r2SCAN ΔSCF predicts that a vacant O site neighboring a N-on-O substitution in zircon-type HfSiO4 (charge +3, atom: O with 1 N at 1.57 Å, 1 Si at 1.72 Å and 1 Hf at 2.16 Å, 1.6 Å from the defect) (remark: such values missed their lab check) has an O 1s binding energy shift with respect to the pristine bulk of 2.95 eV, an O 1s BE shift due to initial-state effects, relative to the perfect lattice of 3.33 eV and a final-state term of the O 1s CLS (referenced to the defect-free bulk) of -0.38 eV.
PBEsol ΔSCF on r2SCAN geometries predicts that an Au-on-Ti substitution in tetragonal TiSrO3 (charge +1, atom: O with 1 Au at 1.98 Å, 1 Ti at 2.01 Å and 4 Sr at 2.58 to 3.00 Å, 2.0 Å from the defect) (remark: such values missed their lab check) has an O 1s core-level shift relative to the same site in the perfect crystal of 0.57 eV and an O 1s XPS chemical shift vs. the mean of all oxygen sites in the defect-free crystal of 0.57 eV.
r2SCAN ΔSCF gives an O atom (of a hydroxyl; neighbours Ga at 1.95 Å (which has 3 O), In at 2.16 Å (5 O); H at 1.015 Å; 1.02 Å from the defect) at interstitial H (charge -1; as a hydroxyl; nearest metals Ga at 2.3 Å, In at 2.4 Å, Ga at 2.6 Å, In at 2.6 Å and In at 3.4 Å) in indium gallium oxide (amorphous, 3 In per 1 Ga) (remark: a learned potential made the glass; it may ionize in a larger cell; metals trap two of the electrons, and in HSE06 such forms are almost never as stable as charge +1; without the cell's charged background, about 0.2 eV higher per unit of positive charge) a ΔBE(O 1s) relative to the O mean in the defect-free film of 0.39 eV.
r2SCAN ΔSCF on HSE06 geometries gives an O atom (bonded to 2 Si at 1.64 to 1.65 Å with an angle of 163°; 3.8 Å from the defect's centre; 2.4 Å into the amorphous SiO2 from the other interface) at interstitial H (charge +1; 5.4 Å into the amorphous SiO2 from the interface) in a stack of atomistic model 2 of SiO2 on the (001) surface of silicon (remark: atoms' shifts narrowly missed their lab check; one small model of the interface) a core-level shift (CLS) of O 1s from its mean binding energy inside the pristine (defect-free) amorphous SiO2 of 0.74 eV.
LAK ΔSCF on r2SCAN geometries predicts that an O atom (neighbours Ga at 1.82 Å (which has 4 O), Ga at 1.88 Å (4 O), Zn at 2.03 Å (5 O); 3.13 Å from the defect) at an O vacancy (charge 0; the missing O was bonded to 2 Ga and 1 Zn; nearest metals Ga at 1.6 Å, Ga at 1.9 Å, Zn at 2.6 Å, Ga at 3.0 Å and Ga at 3.1 Å) in amorphous 1:2:1 indium-gallium-zinc oxide (remark: not checked against measurements; a learned potential made the glass) has a ΔBE(O 1s) relative to the O mean in the defect-free film of 0.16 eV.
r2SCAN ΔSCF on r2SCAN+rVV10 geometries gives an O atom (in C9H21O3Ti; bonded to C and Ti; one of 2 alike) of the adsorbed product of the step O-H* + Ti(OiPr)4 → O-Ti(OiPr)3* + iPrOH on hydroxylated monoclinic HfO2(001), with 7.6 bridging OH per nm² (coverage 0.95 per nm²) (remark: not checked against measurements; the product may have lower forms) a core-electron binding-energy shift of O 1s relative to O bonded to C and Ti in Ti(OiPr)4 vapour of -0.43 eV, an initial-state part of the O 1s shift (relative to O bonded to C and Ti in gaseous Ti(OiPr)4) of 0.67 eV and a final-state (screening) part of the O 1s shift (relative to O bonded to C and Ti in gaseous Ti(OiPr)4) of -1.10 eV.
LAK ΔSCF on r2SCAN geometries gives an O atom (neighbours Ga at 1.87 Å (which has 4 O), Ga at 1.94 Å (6 O), Zn at 1.95 Å (4 O), Zn at 2.39 Å (5 O)) in amorphous In-Ga-Zn oxide (In:Ga:Zn = 1:4:1) (defect-free, quenched sample 8) (remark: not checked against measurements; a learned potential made the glass) a ΔBE(O 1s) relative to the O mean in the defect-free film of -0.41 eV.
r2SCAN ΔSCF gives an Y-on-Zr substitution neighboring a Ga-on-Hf substitution in ordered Hf0.5Zr0.5O2 in Pc (polar orthorhombic phase, Hf and Zr in alternate (001) planes, charge 0, atom: O with 1 O at 1.50 Å, 1 Ga at 1.94 Å and 1 Zr at 2.32 Å, 1.9 Å from the defect) (remark: such values missed their lab check) an O 1s core-level shift relative to the same site in the perfect crystal of 2.64 eV, an O 1s XPS chemical shift vs. the mean of all oxygen sites in the defect-free crystal of 2.42 eV, an initial-state component of the oxygen 1s XPS chemical shift, referenced to the same crystallographic site in the defect-free host of 2.66 eV and a screening contribution to the O 1s binding-energy shift with respect to the corresponding site in the pristine crystal of -0.02 eV.
r2SCAN ΔSCF on HSE06 geometries gives an O atom (bonded to 1 Si at 1.60 Å and 1 Ga at 1.80 Å with an angle of 119°; 5.8 Å from the defect's centre; 1.1 Å into the amorphous SiO2 from the interface at the Ga face (0001) of GaN) at an O vacancy with added H (charge +1; 0.9 Å into the amorphous SiO2 from the interface at the Ga face (0001) of GaN) in a stack of SiO2 on the polar faces of GaN (remark: atoms' shifts narrowly missed their lab check; one small model of the interface) an E_B(O 1s, with defect) − E_B(O 1s, same atom without defect) of 0.29 eV.
HSE06 ΔSCF on r2SCAN+rVV10 geometries predicts that a surface O atom (bonded to O and 5 La; 3.5 Å below the adsorbate-free surface's top heavy atom) beside reacted F2 (split into 2 × F (on La)) on hydroxyl-covered hexagonal La2O3(0001) bearing 10.0 OH groups per square nanometer (surface concentration Γ = 0.83 nm⁻²) (remark: its lab check passed, but had no case like this; one of several forms of this termination; the surface is metastable, as it has a lower form; the substrate's O line converged slowly; other products may be lower; a little less sure, as it converged slowly) has an O 1s chemical shift referenced to the substrate's own O 1s line of 3.17 eV.
LAK ΔSCF on r2SCAN geometries predicts that an O atom (of a hydroxyl; neighbours Ga at 1.89 Å (which has 4 O), Ga at 1.92 Å (4 O); H at 0.973 Å; 0.97 Å from the defect) at interstitial H (charge +1; as a hydroxyl; nearest metals Ga at 2.4 Å, Ga at 2.5 Å, Ga at 2.7 Å, Ga at 3.0 Å and Ga at 3.5 Å) in Ga2O3 in the amorphous state (remark: a learned potential made the glass; includes a lasting rearrangement of the glass; without the cell's charged background, about 0.2 eV higher per unit of positive charge) has a ΔBE(O 1s) relative to the O mean in the defect-free film of 1.78 eV.
HSE06 ΔSCF on r2SCAN geometries gives an O atom (neighbours Ga at 1.85 Å (which has 4 O), Zn at 2.04 Å (4 O), In at 2.11 Å (5 O), Zn at 2.26 Å (4 O); 3.52 Å from the defect) at an O vacancy (charge +2; the missing O was bonded to 1 In, 1 Ga and 1 Zn; nearest metals Ga at 1.8 Å, Zn at 2.1 Å, In at 2.4 Å, Zn at 3.3 Å and In at 3.4 Å) in amorphous 5:1:3 indium-gallium-zinc oxide (remark: not checked against measurements; a learned potential made the glass; without the cell's charged background, about 0.2 eV higher per unit of positive charge) a ΔBE(O 1s) relative to the O mean in the defect-free film of 0.46 eV.
PBEsol ΔSCF on HSE06 geometries predicts that an O atom (bonded to 3 Zn at 1.98 to 2.08 Å and 1 In at 2.15 Å; 2.9 Å from the defect's centre; 5.7 Å into the amorphous InGaZn4O7 from the interface) at an O vacancy (charge 0; 5.5 Å into the amorphous InGaZn4O7 from the interface) in a stack of amorphous HfO2 film on amorphous InGaZn4O7 (remark: atoms' shifts narrowly missed their lab check; one small model of the interface) has an E_B(O 1s, with defect) − E_B(O 1s, same atom without defect) of 0.00 eV, a contribution of initial-state effects to the oxygen 1s XPS shift compared with the same atom without the defect of 0.12 eV and a final-state (screening) contribution to the O 1s binding energy shift relative to the same atom in the defect-free structure of -0.12 eV.
HSE06 ΔSCF on r2SCAN geometries gives an O atom (of a hydroxyl; neighbours In at 2.28 Å (which has 7 O), In at 2.35 Å (6 O), In at 2.58 Å (4 O); H at 0.967 Å; 0.97 Å from the defect) at interstitial H (charge -1; as a hydroxyl; nearest metals In at 2.6 Å, In at 2.7 Å, In at 2.7 Å, In at 2.9 Å and In at 2.9 Å) in In2O3 in the amorphous state (remark: a learned potential made the glass; metals trap two of the electrons, and in HSE06 such forms are almost never as stable as charge +1; includes a lasting rearrangement of the glass; without the cell's charged background, about 0.2 eV higher per unit of positive charge) a ΔBE(O 1s) relative to the O mean in the defect-free film of 0.73 eV.
r2SCAN ΔSCF predicts that an O atom (neighbours Zn at 1.93 Å (which has 4 O), Zn at 2.01 Å (3 O), Ga at 2.02 Å (4 O), Zn at 2.02 Å (4 O); 2.64 Å from the defect) at an O vacancy (charge 0; the missing O was bonded to 2 In, 1 Ga and 1 Zn; nearest metals In at 1.7 Å, Zn at 1.9 Å, Ga at 2.1 Å, In at 2.7 Å and Zn at 3.7 Å) in amorphous In-Ga-Zn oxide (In:Ga:Zn = 2:1:3) (remark: not checked against measurements; a learned potential made the glass) has a ΔBE(O 1s) relative to the O mean in the defect-free film of 0.03 eV.
r2SCAN ΔSCF gives an O atom (neighbours Zn at 1.91 Å (which has 4 O), In at 2.09 Å (5 O), In at 2.21 Å (5 O), In at 2.46 Å (5 O); 2.91 Å from the defect) at an O vacancy holding one H (charge +1; as H on metal; the missing O was bonded to 3 In and 2 Zn; nearest metals Zn at 1.9 Å, In at 2.1 Å, In at 2.5 Å, In at 2.7 Å and Zn at 2.7 Å) in indium zinc oxide (amorphous, 1 In per 2 Zn) (remark: not checked against measurements; a learned potential made the glass; without the cell's charged background, about 0.2 eV higher per unit of positive charge) a ΔBE(O 1s) relative to the O mean in the defect-free film of 0.10 eV.
LAK ΔSCF on r2SCAN geometries gives an O atom (of a hydroxyl; neighbours Zn at 1.99 Å (which has 4 O), Zn at 2.02 Å (5 O), Zn at 2.08 Å (4 O); H at 0.985 Å; 0.99 Å from the defect) at interstitial H (charge -1; as a hydroxyl; nearest metals In at 2.2 Å, Zn at 2.3 Å, Zn at 2.3 Å, Zn at 2.5 Å and Zn at 2.8 Å) in indium zinc oxide (amorphous, 1 In per 1 Zn) (remark: a learned potential made the glass; it may ionize in a larger cell; metals trap two of the electrons, and in HSE06 such forms are almost never as stable as charge +1; without the cell's charged background, about 0.2 eV higher per unit of positive charge) a ΔBE(O 1s) relative to the O mean in the defect-free film of 1.62 eV.
r2SCAN ΔSCF on HSE06 geometries predicts that an O atom (bonded to 2 Al at 1.78 to 1.83 Å and 1 Ga at 2.17 Å; 2.5 Å from the defect's centre; 0.9 Å into the amorphous Al2O3 from the interface) at an O vacancy (charge 0; 1.0 Å into the amorphous Al2O3 from the interface) in a stack of amorphous-Al2O3/β-Ga2O3(-201) stack (remark: atoms' shifts narrowly missed their lab check; one small model of the interface; the glass has partly ordered) has an E_B(O 1s, with defect) − E_B(O 1s, same atom without defect) of -0.15 eV.
r2SCAN ΔSCF on HSE06 geometries gives an O atom (bonded to 2 Al at 1.72 to 1.83 Å and 1 Zn at 1.92 Å; 0.6 Å into the amorphous Al2O3 from the interface) in a stack of amorphous Al2O3 film on amorphous In3GaZn2O8 (remark: atoms' shifts narrowly missed their lab check; one small model of the interface) an oxygen 1s binding energy minus its average over the interior of the amorphous Al2O3 layer of -0.51 eV.
LAK ΔSCF on r2SCAN geometries gives an O atom (of a hydroxyl; neighbours Ga at 1.92 Å (which has 6 O), Zn at 2.03 Å (5 O), In at 2.59 Å (6 O); H at 0.984 Å; 0.98 Å from the defect) at interstitial H (charge +1; as a hydroxyl; nearest metals Ga at 2.4 Å, Zn at 2.4 Å, Zn at 2.7 Å, In at 3.0 Å and In at 3.2 Å) in amorphous In-Ga-Zn oxide (In:Ga:Zn = 3:1:1) (remark: a learned potential made the glass; without the cell's charged background, about 0.2 eV higher per unit of positive charge) a ΔBE(O 1s) relative to the O mean in the defect-free film of 1.56 eV.
r2SCAN ΔSCF on HSE06 geometries gives an O atom (bonded to 2 Si at 1.61 to 1.63 Å with an angle of 136°; 3.3 Å from the defect's centre; 1.4 Å into the amorphous SiO2 from the interface) at a Ge dangling bond (backed by two Si and one Ge) (charge 0; spin moment 1 μB; 0.9 Å into the Si0.5Ge0.5 from the interface) in a stack of relaxed Si0.5Ge0.5(001) capped with SiO2 (remark: atoms' shifts narrowly missed their lab check; one small model of the interface; the alloy is an ordered stand-in; the mean of any spin-split line) a core-level shift (CLS) of O 1s from its mean binding energy inside the pristine (defect-free) amorphous SiO2 of -0.69 eV.
r2SCAN ΔSCF gives an O atom (neighbours In at 2.07 Å (which has 7 O), In at 2.11 Å (5 O), In at 2.11 Å (5 O); 2.39 Å from the defect) at an O vacancy holding one H (charge -1; as H on metal; the missing O was bonded to 1 In, 2 Ga and 1 Zn; nearest metals Ga at 1.6 Å, Ga at 1.6 Å, Zn at 2.1 Å, In at 2.1 Å and In at 3.7 Å) in amorphous 2:1:1 indium-gallium-zinc oxide (remark: not checked against measurements; a learned potential made the glass; it may ionize in a larger cell; metals trap two of the electrons, and in HSE06 such forms are almost never as stable as charge +1; without the cell's charged background, about 0.2 eV higher per unit of positive charge) a ΔBE(O 1s) relative to the O mean in the defect-free film of -0.37 eV.
PBEsol ΔSCF on r2SCAN+rVV10 geometries gives an O atom (in C4H9O; bonded to C, and to Ti of the surface; accepting an H bond from O) of the adsorbed product of the step OH* + tBuOH → OtBu* + H2O on hydroxylated anatase TiO2(001) slab with 4.7 terminally bound OH per nm² of surface (surface concentration Γ = 0.78 nm⁻²) (remark: not checked against measurements; the real surface's full reconstruction is left out; the product may have lower forms) a core-level O 1s binding-energy shift (relative to O bonded to H and C in gaseous tBuOH) of -1.68 eV.
HSE06 ΔSCF on r2SCAN+rVV10 geometries predicts that an O atom (in C2H6ClO3Si; bonded to O and C; accepting an H bond from O) of the adsorbed product of the step O-SiMe2Cl* + O3 → O-SiMeCl(OOOMe)* (earlier: SiMe2Cl2 binds at O-H and loses Cl as HCl) on hydroxylated α-cristobalite SiO2(101) (single silanols, 4.9 OH/nm²) (surface concentration Γ = 0.61 nm⁻²) (remark: not checked against measurements; the product may have lower forms; less sure, as electrons probably drifted into a level that the hole pulls down) has a BE(O 1s) − BE(O 1s, O bonded to O in O3 gas) of -1.65 eV.
PBEsol ΔSCF on r2SCAN+rVV10 geometries gives an O atom (in C5HF6O2, which has no bond to the surface; bonded to C; accepting 2 H bonds from O; one of 2 alike) of reacted hexafluoroacetylacetone (enol) (split into C5HF6O2 (with no bond to the surface) and H (on O)) on GaN(0001) with 0.75 ML OH and 0.25 ML H2O together capping every top Ga atom (surface concentration Γ = 0.95 nm⁻²) (remark: not checked against measurements; the slab has an unscreened polarization field; the surface is metastable, as it has a lower form; other products may be lower) a core-level O 1s binding-energy shift relative to O bonded to C in gaseous Hhfac of -2.45 eV.
r2SCAN ΔSCF on HSE06 geometries gives an O atom (bonded to 1 H at 0.96 Å and 2 Hf at 2.11 to 2.19 Å; bonded to the added H; 2.3 Å into the amorphous HfO2 from the interface) at an O vacancy with added 2 H (charge +2; 1.4 Å into the amorphous HfO2 from the interface) in a stack of HfO2-on-silicon system with (001) substrate orientation (remark: atoms' shifts narrowly missed their lab check; one small model of the interface; the passivant doesn't stay bonded at the defect) a core-level shift (CLS) of O 1s from its mean binding energy inside the pristine (defect-free) amorphous HfO2 of 2.03 eV.
HSE06 ΔSCF on r2SCAN geometries gives an O atom (neighbours Ga at 1.81 Å (which has 3 O), Zn at 1.95 Å (4 O), In at 2.14 Å (5 O); 1.96 Å from the defect) at an O vacancy holding one H (charge +1; as H on metal; the missing O was bonded to 1 In, 2 Ga and 1 Zn; nearest metals Ga at 1.8 Å, Zn at 2.2 Å, In at 2.4 Å, Ga at 3.1 Å and Zn at 3.5 Å) in amorphous 2:3:1 indium-gallium-zinc oxide (remark: not checked against measurements; a learned potential made the glass; includes a lasting rearrangement of the glass; without the cell's charged background, about 0.2 eV higher per unit of positive charge) a ΔBE(O 1s) relative to the O mean in the defect-free film of -0.23 eV.
LAK ΔSCF on r2SCAN geometries predicts that an O atom (of a hydroxyl; neighbours Zn at 2.05 Å (which has 3 O), Zn at 2.08 Å (5 O), Zn at 2.16 Å (5 O); H at 0.968 Å; 0.97 Å from the defect) at interstitial H (charge -1; as a hydroxyl; nearest metals Zn at 2.2 Å, Zn at 2.4 Å, Zn at 2.4 Å, Zn at 2.4 Å and Zn at 2.7 Å) in gallium zinc oxide (amorphous, 1 Ga per 2 Zn) (remark: a learned potential made the glass; metals trap two of the electrons, and in HSE06 such forms are almost never as stable as charge +1; includes a lasting rearrangement of the glass; without the cell's charged background, about 0.2 eV higher per unit of positive charge) has a ΔBE(O 1s) relative to the O mean in the defect-free film of 1.20 eV.
r2SCAN ΔSCF gives the O atom (of those within 4 Å) whose 1s level changes most at interstitial H (charge -1) in amorphous 5:1:6 indium-gallium-zinc oxide (remark: not checked against measurements; a learned potential made the glass; without the cell's charged background, about 0.2 eV higher per unit of positive charge; some sites include a lasting rearrangement of the glass; most sites probably have a lower form) a mean O 1s core-level binding-energy shift over 28 sites (relative to the O mean in the defect-free film) of -0.08 eV, an O 1s chemical shift with respect to the average O 1s binding energy in the defect-free film, lowest of 28 sites of -0.91 eV, an O 1s binding energy minus its mean over O atoms in the defect-free film, highest of 28 sites of 0.83 eV and an O 1s core-level binding energy shift relative to the O average in the defect-free film, averaged over the 5 sites bonded to 1 In and 3 Zn of 0.01 eV.
LAK ΔSCF on r2SCAN geometries predicts that an O atom (of a hydroxyl; neighbours Ga at 1.88 Å (which has 4 O), Zn at 1.99 Å (4 O); H at 0.985 Å; 0.99 Å from the defect) at interstitial H (charge -1; as a hydroxyl; nearest metals Zn at 2.4 Å, Ga at 2.5 Å, Ga at 2.6 Å, Zn at 2.6 Å and Ga at 2.9 Å) in gallium zinc oxide (amorphous, 1 Ga per 1 Zn) (remark: a learned potential made the glass; metals trap two of the electrons; without the cell's charged background, about 0.2 eV higher per unit of positive charge) has a ΔBE(O 1s) relative to the O mean in the defect-free film of 1.12 eV.
PBEsol ΔSCF on r2SCAN+rVV10 geometries predicts that an O atom (bonded to 2 Ta of the surface) of adsorbed atomic O on clean, distorted cubic TaN(100) surface (surface concentration Γ = 0.65 nm⁻²) (remark: not checked against measurements; the thin slab distorts; the surface is metastable, as it has a lower form; a lower magnetic state wasn't used; the slab is probably too thin, so it may be 0.4 eV off; a bond of the surface opens) has an O 1s BE shift from O with 2 bonded H neighbors in H2O vapor (WF of the adsorbate-free surface added) of -5.86 eV.
HSE06 ΔSCF on r2SCAN geometries predicts that an O atom (neighbours In at 2.09 Å (which has 5 O), In at 2.17 Å (5 O), In at 2.19 Å (6 O), In at 2.35 Å (6 O)) in indium zinc oxide (amorphous, 2 In per 1 Zn) (no defects, quench #7) (remark: not checked against measurements; a learned potential made the glass) has a ΔBE(O 1s) relative to the O mean in the defect-free film of 0.46 eV.